First-principles data

Calculations on rhombohedral BiS2Sc (space group R-3m, #166) with Meep, on r²SCAN+rVV10 yield an extinction ratio of the wire-grid polariser at a wavelength of 248 nm of 22.8 dB and a wire-grid polarizer transmittance at 248 nm of 44 %.
Calculations on orthorhombic AuBa2Cd5 (space group Cmcm, #63) with Meep, on r²SCAN yield an extinction ratio of the wire-grid polariser at a wavelength of 248 nm of 13.5 dB and a wire-grid polarizer transmittance at 248 nm of 38 %.